DFT results

Q: What does r2SCAN give for tetragonal intermetallic TiAl (P4/nmm, tetragonal)?
A: The density of states within about 0.2 eV of the Fermi level is 0.860 states/eV per atom.

Task: estimate the LDA (VWN) result for hexagonal tin molybdenum selenide (SnMoSe4) (P-6m2, hexagonal) (biaxially strained by +1.5% in the (0001) plane).
Answer: density of states within about 0.2 eV of the Fermi level 0.315 states/eV per atom

Q: What does PBE give for orthorhombic titanium vanadium oxide (TiVO4) (Cmmm, orthorhombic)?
A: The density of states within about 0.2 eV of the Fermi level is 0.488 states/eV per atom, the spin polarisation near the Fermi level is 99.64 % and the largest spin moment on one atom is 0.953 μB.

Task: estimate the r2SCAN+SOC result for hexagonal ordered W0.5Mo0.5Ru3 (P-6m2, hexagonal) (biaxially strained by +1% in the (0001) plane).
Answer: density of states within about 0.2 eV of the Fermi level 0.983 states/eV per atom